* ordered Fe2Rb0.5K0.5Se2 in P4/mmm, 1:1 superlattice: PET-OMat-S (machine-learned potential) bulk elastic modulus 22 GPa
* ordered TaTeSe1.5S1.5 in Pm, 1:1 superlattice: r2SCAN electronic DOS in a window of about ±0.4 eV centered on the Fermi energy 0.280 states/eV per atom